Calculated properties

When GaAl2N3 (space group Immm) (-0.8% axial strain in the [010] direction) is calculated with PET-MAD-S 1.6 (machine-learned potential), the isotropic average of the lattice thermal conductivity tensor at 300 K is 20.85 W/(m K) and the isotropic average of the lattice thermal conductivity tensor at 300 K in the absence of isotopic disorder is 21.00 W/(m K).
When LiNbO3-type LiTaO3 (pressurized to 10 GPa) is calculated with PET-OMat-S (machine-learned potential), the isotropic average of the lattice thermal conductivity tensor at 300 K is 10.34 W/(m K), the κ_L (⊥ c, 300 K) is 9.032 W/(m K), the c-axis κ_lat at 300 K is 12.94 W/(m K) and the isotropic average of the lattice thermal conductivity tensor at 300 K in the absence of isotopic disorder is 10.36 W/(m K). In the lab, LiTaO3 (R3c) at ambient pressure shows a thermal conductivity of 4.2 W/(m K) (single crystal) and a thermal conductivity of 4.4 W/(m K) (298 K). In the lab, LiTaO3 (trigonal, R3c) at ambient pressure shows a thermal conductivity of 4.4 W/(m K).
We ran r2SCAN on MgCN2 (space group R-3m) and found that its isotropic average of the lattice thermal conductivity tensor at 300 K is 27.86 W/(m K), its κ_L (⊥ c, 300 K) is 26.34 W/(m K), its c-axis κ_lat at 300 K is 30.91 W/(m K) and its isotropic average of the lattice thermal conductivity tensor at 300 K in the absence of isotopic disorder is 28.96 W/(m K).
We ran r2SCAN on Si2S3O (space group C2) and found that its isotropic average of the lattice thermal conductivity tensor at 300 K is 14.12 W/(m K) and its isotropic average of the lattice thermal conductivity tensor at 300 K in the absence of isotopic disorder is 14.30 W/(m K).
We ran PET-OMat-S (machine-learned potential) on AlBN2 (space group P-4m2) (pressurized to 5 GPa) and found that its isotropic average of the lattice thermal conductivity tensor at 300 K is 105.3 W/(m K), its κ_L (⊥ c, 300 K) is 114.1 W/(m K), its c-axis κ_lat at 300 K is 87.72 W/(m K) and its isotropic average of the lattice thermal conductivity tensor at 300 K in the absence of isotopic disorder is 107.8 W/(m K).
When Mg3ZnO4 (space group P-6m2) is calculated with PET-OMAD-S (machine-learned potential), the isotropic average of the lattice thermal conductivity tensor at 300 K is 27.21 W/(m K), the κ_L (⊥ c, 300 K) is 22.74 W/(m K), the c-axis κ_lat at 300 K is 36.17 W/(m K) and the isotropic average of the lattice thermal conductivity tensor at 300 K in the absence of isotopic disorder is 28.27 W/(m K).
When SnHf2SiO8 (space group C2/m) is calculated with r2SCAN (remark: doubtful: two programs disagree under PBEsol), the isotropic average of the lattice thermal conductivity tensor at 300 K is 12.17 W/(m K) and the isotropic average of the lattice thermal conductivity tensor at 300 K in the absence of isotopic disorder is 12.28 W/(m K).
When Rb2Mg2AsBi (space group P4mm) is calculated with PET-OMat-S (machine-learned potential) (remark: doubtful), the isotropic average of the lattice thermal conductivity tensor at 300 K is 1.354 W/(m K), the κ_L (⊥ c, 300 K) is 1.743 W/(m K), the c-axis κ_lat at 300 K is 0.577 W/(m K) and the isotropic average of the lattice thermal conductivity tensor at 300 K in the absence of isotopic disorder is 1.365 W/(m K).
We ran PET-MAD-S 1.6+D3(BJ) (machine-learned potential) on Ca4SSe3 (space group Pmmm) and found that its isotropic average of the lattice thermal conductivity tensor at 300 K is 10.48 W/(m K) and its isotropic average of the lattice thermal conductivity tensor at 300 K in the absence of isotopic disorder is 10.97 W/(m K).
We ran PET-OMAD-S (machine-learned potential) on ReAlSi (space group P4/nmm) and found that its isotropic average of the lattice thermal conductivity tensor at 300 K is 18.15 W/(m K), its κ_L (⊥ c, 300 K) is 20.42 W/(m K), its c-axis κ_lat at 300 K is 13.60 W/(m K) and its isotropic average of the lattice thermal conductivity tensor at 300 K in the absence of isotopic disorder is 18.32 W/(m K).
When 1T-HfSe2 (space group P-3m1) (pressurized to 1 GPa) is calculated with PET-MAD-S 1.6+D3(BJ) (machine-learned potential), the isotropic average of the lattice thermal conductivity tensor at 300 K is 6.362 W/(m K), the κ_L (⊥ c, 300 K) is 8.263 W/(m K), the c-axis κ_lat at 300 K is 2.560 W/(m K) and the isotropic average of the lattice thermal conductivity tensor at 300 K in the absence of isotopic disorder is 6.422 W/(m K).
When HfSnO4 (space group Cmmm) (1/1 superlattice) is calculated with PET-OMat-S (machine-learned potential), the isotropic average of the lattice thermal conductivity tensor at 300 K is 26.03 W/(m K) and the isotropic average of the lattice thermal conductivity tensor at 300 K in the absence of isotopic disorder is 26.47 W/(m K).